DFT results

1. CuAgCl2 in R-3m, No. 166, at 8 GPa: PBEsol cell parameter a 3.390 angstrom, unit-cell edge length c 19.33 angstrom, density ρ 6.275 g/cc, mean NN distance 2.475 angstrom, smallest first-neighbour distance of copper 2.411 angstrom, maximum first-shell bond length around copper 2.411 angstrom
2. SnTiS4 in P3m1, No. 156: PET-OMat-S+D3(BJ) (machine-learned potential) heat of formation -0.9 eV/atom